Formula & Symmetry & Case & Method & RPBE E$_{ads}$(H$_2$, molecular) [eV] \\
\hline
TiPt2Zn & I4/mmm & (112) surface & RPBE & -0.10 \\
NiCu$_4$Zn (001) surface & C2, monoclinic & - & RPBE & -0.14 \\
NiCu$_6$Ge (112) surface & P4/mmm, tetragonal & - & RPBE & -0.26 \\
Ru$_4$AlGe$_3$ (100) surface & Pmmm, orthorhombic & - & RPBE & -0.29 \\